Calculations on an O atom (neighbours Ga at 1.86 Å (which has 4 O), Ga at 1.87 Å (3 O), In at 2.27 Å (6 O); 2.2 Å from the defect) at an O vacancy (charge 0; the missing O was bonded to 1 In and 2 Ga; nearest metals Ga at 1.2 Å, In at 2.2 Å, Ga at 2.6 Å, Ga at 2.8 Å and Ga at 3.5 Å) in amorphous indium gallium oxide with an atomic In:Ga ratio of 1:2 with HSE06 on r2SCAN geometries (remark: such values missed their lab check; a learned potential made the glass) yield a ¹⁷O QCC (C_Q) of 6.14 MHz and an EFG asymmetry parameter η of 0.35.

With r²SCAN, we obtain for an extra C atom in amorphous Ru80P20 (mean over cells, without zero-point energy) (remark: not checked against measurements; for H in metallic glasses such barriers are mostly above the measured ones; a learned potential made the glass) a permeation activation energy per atom relative to diamond of 1.91 eV and an E$_{a}$,diff of 1.39 eV.

Calculations on a free-standing (011) film of 8 cation layers cut from polar orthorhombic (Pca21) ZrO2 (polar axis c, bare) with LDA on r2SCAN+rVV10 geometries (remark: not checked against measurements) yield an energy of the parent bulk crystal relative to the bulk monoclinic (P21/c) phase of 40.1 meV per cation.

Calculations on an In atom (bonded to 5 O; 3.75 Å from the defect) at an O vacancy with one H 4.2 Å away (charge -1; as H on metal; the missing O was bonded to 4 Zn; the metals nearest to the vacant site are Zn at 1.5 Å, Zn at 1.7 Å, In at 2.1 Å, Zn at 2.7 Å and Zn at 3.3 Å) in amorphous mixed oxide of indium, gallium and zinc in the atomic proportions 1:1:4 with HSE06 on r2SCAN geometries (remark: such values missed their lab check, which had only other elements; a learned potential made the glass; it may ionize in a larger cell; metals trap two of the electrons, and in HSE06 such forms are almost never as stable as charge +1) yield a ¹¹⁵In quadrupole coupling C_Q (eQV_zz/h) of 208 MHz.

With r2SCAN on r2SCAN+rVV10 geometries, we obtain for 2H-MoS$_{2}$:Cl (P63/mmc, [Cl] = 7.7×10²⁰ cm⁻³, 2.08% of S sites) (layered bulk, q = 0 dopants in a periodic supercell, cell fixed at the host r2SCAN+rVV10 lattice, dopant site m, spin-orbit coupling not included) (remark: not checked against measurements; another form is close in energy, and other methods may prefer it) a K conduction valley energy referenced to the CBM in the undoped host of 0.064 eV and a doping-induced change in the energy of the K electron valley above the conduction band edge of 0.067 eV.

Calculations on an O atom (bonded to 2 In and 1 Zn at 1.87 to 2.28 Å) in amorphous In-Zn oxide (In:Zn = 1:1) (defect-free, quenched sample 6) with HSE06 on r2SCAN geometries (remark: such values missed their lab check; a learned potential made the glass) yield a ¹⁷O QCC (C_Q) of 4.52 MHz.

With r²SCAN, we obtain for Ni on Al's site paired with one Al vacancy in Al3Ni (space group Pnma) (remark: not checked against measurements; its lowest form is Ni vacancy plus 2 × Ni on Al's site; a lower path may exist; the path runs obliquely to this direction) a pressure derivative of the migration enthalpy, ∂H$_{m}$/∂p, for hops along b of 12.6 Å3 and an unstable-mode frequency (magnitude) at the saddle point for diffusion along the b axis of 2.0 THz.

With DD-PBE0 on HSE06 geometries, we obtain for Y on Al's site next to a vacancy of O in alpha-Al2O3 (space group R-3c) (charge -1, spin 1/2, about C1 symmetry) a N↑ − N↓ summed over all Al atoms of 0.38 electrons, a N↑ − N↓ summed over all O atoms of 0.25 electrons and a N↑ − N↓ summed over all Y atoms of 0.36 electrons.

Calculations on an O atom (bonded to 1 In, 1 Ga and 2 Zn; 2.56 Å from the defect) at an O vacancy with one H 4.3 Å away (charge -1; as H on metal; the missing O was bonded to 2 In and 2 Zn; the metals nearest to the vacant site are In at 1.7 Å, Zn at 1.9 Å, Zn at 2.0 Å, Zn at 2.6 Å and Zn at 3.3 Å) in amorphous In-Ga-Zn oxide (In:Ga:Zn = 1:1:2) with HSE06 on r2SCAN geometries (remark: such values missed their lab check; a learned potential made the glass; it may ionize in a larger cell; metals trap two of the electrons, and in HSE06 such forms are almost never as stable as charge +1; includes a lasting rearrangement of the glass) yield a ¹⁷O QCC (C_Q) of 2.27 MHz.

With harmonic transition-state theory on r2SCAN+rVV10//rev-vdW-DF2, we obtain for the reaction Co(EtCp)2* → Co(cyclo[C(CHCH3)CHCHCHCH])(EtCp)* + H* on Si-terminated CoSi2(111) precovered with 4.0 CH3 per nm² (1.49 nm² surface supercell) (remark: the same calculation in rev-vdW-DF2 missed its lab check on clean surfaces' barriers; includes a transfer of charge that depends on the cell, and is probably overstated; may be too fast, as any rise to the separated fragments isn't counted) a log10 k$_{f}$(200 °C) in s⁻¹ of 2.6, a log10 k$_{f}$(300 °C) in s⁻¹ of 4.4 and a log10 k$_{f}$(400 °C) in s⁻¹ of 5.7.

Calculations on decomposition of adsorbed W(C$_{6}$H$_{6}$)$_{2}$ to adsorbed W(C$_{6}$H$_{6}$) and adsorbed C$_{6}$H$_{6}$ on the W(110) surface with r2SCAN+rVV10//rev-vdW-DF2 (remark: this method puts whole depositions too far uphill; an adsorbate's ring lies on the surface, and has nearly left its metal) yield a reaction energy at infinite separation of the adsorbed species of -4.84 eV.

Calculations on Ga on Si's site next to interstitial Li in α-quartz SiO2 (space group P3221) (charge 0, atom: Ga with 4 O at 1.78 to 1.86 Å, part of the defect) with HSE06 ΔSCF on r2SCAN geometries (remark: such values missed their lab check, which had only other elements) yield a Ga 2p core-level binding energy shift relative to substitutional Ga on the Si site in charge state -1 of 1.38 eV.

Calculations on oxygen vacancy in amorphous Ga–Sn–O (Ga:Sn = 1:1) (site average, E$_{F}$ at the conduction-band edge, referenced to ½O$_{2}$) with r²SCAN (remark: a learned potential made the glass; not checked against measurements) yield an E$_{form}$, charge state +2 of 2.92 eV.

Calculations on oxygen vacancy in amorphous indium–gallium–zinc oxide (In:Ga:Zn atomic ratio 10:1:1) (mean over samples, Fermi level at the conduction band minimum, against ½O$_{2}$) with r²SCAN (remark: a learned potential made the glass; not checked against measurements) yield a formation plus migration energy for long-range diffusion, from the lowest-energy site, charge state +2 of 2.32 eV.

Calculations on an O atom (neighbours Ga at 1.78 Å (which has 4 O), Ga at 1.95 Å (5 O), Ga at 1.96 Å (5 O)) in a-InGaZnO$_{4}$ (cooling rate 270 K/ps) (defect-free, melt-quenched sample 7, broadened by 1 eV, energy scale aligned to the experimental peak of ZnO) with r2SCAN with a full core hole (remark: not checked against measurements; a learned potential made the glass) yield a X-ray absorption cross-section σ at O K-edge peak 1 of 4 of 1.14 Mb, a peak absorption cross section at the oxygen K edge (2nd peak out of 4) of 0.82 Mb, an O K-edge XAS peak height (absolute cross section, 3rd of 4 peaks) of 0.69 Mb and an O K-edge absorption cross section at the 4th of 4 peaks of 0.38 Mb.

Calculations on GaSb (space group F-43m) doped with 5.5×10²⁰ cm⁻³ Tl occupying 3.12% of the Ga sublattice (ordered neutral dopants, r2SCAN+rVV10 lattice parameters of the pristine host, spin-orbit coupling neglected) with LAK on r2SCAN geometries (remark: not checked against measurements) yield an energy of the L-point electron valley measured from the conduction-band edge, without doping of 0.126 eV, a L-valley energy shift with respect to the CB edge due to doping of -0.001 eV, an energy of the Δ valley (0.81 of the way from Γ to X) above the conduction band minimum in the undoped host of 0.455 eV and a change in E$_{valley}$ − E$_{c}$ on doping for the conduction valley at k = 0.81 ΓX of 0.003 eV.

Calculations on the reaction SiH2I2* → SiH2I* + I* on Co/Si-terminated CoSi(100) precovered with 1.3 iPr-amd per nm² (1.56 nm² cell, iPr-amd: N,N'-diisopropylacetamidinate) with r2SCAN+rVV10//rev-vdW-DF2 (remark: not checked against measurements; the slab's lower magnetic state isn't used) yield a reaction energy at infinite separation of the adsorbed species of -1.15 eV.

With HSE, we obtain for the ($\mathrm{Au_{Si}}$–$\mathrm{Cr_{i}}$) defect complex in diamond cubic silicon (space group Fd$\bar{3}$m) (charge +1, spin 1, about C3v symmetry, nucleus: Si with 4 Si at 2.35 to 2.36 Å, 8.21 Å from the atom with the most spin, mean of 3 alike) (remark: may be spin-contaminated; the isotropic part lacks core polarization) a smallest-magnitude principal value of the ²⁹Si hyperfine tensor of 4.40 MHz, an intermediate-magnitude principal value of the ²⁹Si hyperfine tensor of 4.61 MHz and a silicon-29 hyperfine interaction along the principal axis of strongest coupling of 11.5 MHz.

With r2SCAN+rVV10, we obtain for the reaction Se-Se + HBr → Se-Br + H-Se of one molecule with one Se-Se bond in GeSe$_{2}$ glass (at one 2.34 Å bond picked for a low transition state and for a low product, with the attacked Se bonded to 1 Se and 1 Ge, and the leaving Se to 1 Se and 1 Ge at an angle of 101° to the bond, with the molecule beside it, before it reacts) (remark: a learned potential made the glass) a q$_{Bader}$(attacked Se) of -0.21 e, a QTAIM charge of the leaving Se atom of -0.22 e, a QTAIM charge of the molecule's Br atom of -0.28 e and an AIM charge on the hydrogen atom being transferred of 0.18 e.

Calculations on a Cl atom (bonded to Hf of the surface) of reacted SiH3Cl (split into SiH3 (on O) and Cl (on Hf)) on amorphous HfO$_{2}$ with 6.7 OH groups/nm² (adsorption density 0.84 nm⁻²) with PBEsol ΔSCF on r2SCAN+rVV10 geometries (remark: its lab check passed, but had no case like this; one small patch, and a learned potential made the glass; other products may be lower) yield a binding energy E$_{b}$ of the chlorine 2p3/2 level with respect to the vacuum level of the surface without adsorbates (calibrated to one measured line) of 202.83 eV.

Calculations on an O atom (bonded to 3 In; 3.40 Å from the defect) at an O vacancy with one H 3.3 Å away (charge -1; as H on metal; the missing O was bonded to 3 In; the metals nearest to the vacant site are In at 1.4 Å, In at 1.9 Å, In at 2.3 Å, In at 3.1 Å and In at 3.8 Å) in In$_{2}$O$_{3}$ in the amorphous phase with LAK on r2SCAN geometries (remark: such values missed their lab check; a learned potential made the glass; metals trap two of the electrons, and in HSE06 such forms are almost never as stable as charge +1) yield a ¹⁷O QCC (C_Q) of 5.07 MHz.

Calculations on the point defect $\mathrm{Pd_{Mo}}$ in dimolybdenum nitride (space group I4$_{1}$/amd) with r²SCAN (remark: not checked against measurements; the host's order may not be its lowest; the perfect host can distort, which makes this less sure; the ideal crystal is unstable in this method; may not be converged with the cell's size) yield a dissolution energy of Pd with elemental bulk Pd and Mo as reference states of 0.59 eV.

With optB88-vdW//rev-vdW-DF2, we obtain for BF(ads) on Rh(100) (remark: the same calculation in rev-vdW-DF2 missed its lab check) a ΔE$_{f}$ (vs. BH$_{3}$(g), HF(g), H$_{2}$(g)) of -3.30 eV.

Calculations on SiH2(NHtBu)2 adsorbed on bare Si0.5Ge0.5(100), with buckled dimers (p(2×2)) (coverage 0.41 per nm², reacted: split into SiC4H12N (on Ge and Si) and C4H10N (on Si), 1 Si-N bond opened) with ωB97M-V//r2SCAN+rVV10 (remark: the same calculation in r2SCAN+rVV10 missed its lab check; one random arrangement of the alloy; other products may be lower) yield an adsorption energy of the reacted state relative to the gas-phase molecule (negative if exothermic) of -3.07 eV.

With r2SCAN on HSE06 geometries, we obtain for the ($\mathrm{Al_{Sn}}$–$\mathrm{Nb_{Sn}}$) defect complex in rutile tin dioxide (charge +1, spin 1/2, about Cs symmetry, nucleus: O with 1 Al at 2.03 Å and 2 Sn at 2.22 to 2.25 Å, with the most spin) an oxygen-17 quadrupole coupling constant (QCC) of -8.94 MHz and a net unpaired spin inside the atomic Voronoi polyhedron of 0.692 electrons.

Calculations on the elementary step N$_{2}$O* → N$_{2}$* + O* on the Ru(0001) surface precovered by 1.9 chd nm⁻² (1.59 nm² cell, chd: 1,3-cyclohexadiene) with RPBE//rev-vdW-DF2 yield a forward activation barrier from the adsorbed reactant of 0.20 eV, a reverse activation energy relative to the separately adsorbed products of 2.97 eV and a TS energy vs. gas-phase reactant of -0.19 eV.

Calculations on the gas-phase dissociative ionization e⁻ + NbF4(OtBu) → NbF4 + OtBu⁺ (rearranged) + 2 e⁻ with r2SCAN-D4//ωB97X-D3(BJ) (remark: not checked against measurements) yield a thermodynamic threshold energy at 0 K of 10.06 eV.

Calculations on InN:Sn (P63mc, [Sn] = 2.0×10²¹ cm⁻³, 6.25% of In sites) (periodically repeated neutral dopants, lattice constants fixed at the undoped r2SCAN values, no SOC) with LAK on r2SCAN geometries (remark: the same calculation in HSE06 missed its lab check) yield a Burstein–Moss shift ΔE$_{BM}$ (undoped host, rigid bands, same electron concentration) of 2.276 eV, a rigid-band electron optical effective mass of the undoped host at equal carrier density of 0.556 m_0 and a rigid-band unscreened plasma energy of the pristine host at equal electron density of 2.23 eV.

Calculations on a PKA on the Al sublattice of aluminum fluoride (α-AlF$_{3}$, 6 F neighbours, 176-atom supercell at 0 K, PKA direction [0.3 0.7 -1 0.59], 9° from the closest bond direction, impact parameter 0.3 Å with the F atom 1.8 Å ahead) with r2SCAN molecular dynamics (remark: not checked against measurements) yield a displacement threshold energy E$_{d}$ for creating a stable defect of any kind of 64.5 eV and an E$_{d}$ (Frenkel defect, not necessarily of the primary knock-on atom) of 64.5 eV.

With vdW-DF2, we obtain for XeF$_{2}$ adsorbed on θ-TaN(0001) terminated by a complete layer of NH at the sites of the next N (coverage 1.12 per nm², reacted: split into Xe (unbound) and 2 × HF (with H from the surface, unbound), 2 Xe-F bonds opened) (remark: an idealized termination) a shortest bond from adsorbate F to surface H of 0.97 Å.

Calculations on a 4-atom Cu cluster on bare InP(110) with r2SCAN+rVV10 (remark: this method missed its lab check; reactions weren't searched for, so a lower one may exist) yield an energy difference E(surface bonds broken) − E(lowest intact form) of -1.76 eV.

With PBE0-D3(BJ)/SMD//B3LYP-D4, we obtain for Si nitride Si-N bond cleavage by HF$_{2}$⁻ (SiF$_{3}$-NHSiH$_{3}$ cluster, aqueous phase) (cluster-continuum, 1 added explicit waters, etchant at 1 M, addition–elimination via an adduct) (remark: this method missed its lab check; the change with temperature is unreliable; with so few waters the barrier may be far off; ωB97M-V's Si-N barriers are far below those from measured etch rates) a log10 k (Eyring, per bond, k in s⁻¹, 80 °C, 1 M etchant) of 7.9.